PBEsol on HSE06 geometries predicts that the vacancy–C complex (v(B)–C(N)) in zinc-blende BN (charge -1, spin 1/2, about Cs symmetry, nucleus: N with 3 B at 1.50 to 1.52 Å, with the most spin, mean of 2 alike) has an isotropic ¹⁴N hfcc of 32.5 MHz, a dipolar hyperfine coupling T of ¹⁴N (A∥ = A_iso + 2T) of 19.6 MHz, a ¹⁴N NQCC of 0.59 MHz and a ∫(ρ↑ − ρ↓) dV over the atom's Voronoi cell of 0.372 electrons.

r2SCAN on HSE06 geometries gives the vacancy–S complex (v(Al)–S(N)) in wurtzite AlN (charge 0, spin 1, about Cs symmetry, nucleus: N with 4 Al at 1.89 to 1.90 Å, 2.9 Å from the atom with the most spin, mean of 2 alike, the higher in isotropic coupling's size of 2 such) (remark: in a test radical the isotropic part was over 25% off the all-electron value) an isotropic ¹⁴N hfcc of 2.50 MHz and a dipolar hyperfine coupling T of ¹⁴N (A∥ = A_iso + 2T) of 1.24 MHz.

HSE06 gives Ag incorporated on the Ga sublattice in wurtzite GaN (charge -1, spin 1/2, about C3v symmetry, nucleus: N with 4 Ga at 1.94 to 1.96 Å, 3.04 Å from the atom with the most spin, mean of 3 alike) an isotropic ¹⁴N hfcc of 2.99 MHz, a dipolar hyperfine coupling T of ¹⁴N (A∥ = A_iso + 2T) of 1.12 MHz, a ¹⁴N NQCC of 0.08 MHz, a ∫(ρ↑ − ρ↓) dV over the atom's Voronoi cell of 0.019 electrons, a s-projected spin magnetization within the atom's PAW sphere of 0.001 electrons and an integrated p spin density inside the atomic PAW sphere of 0.014 electrons.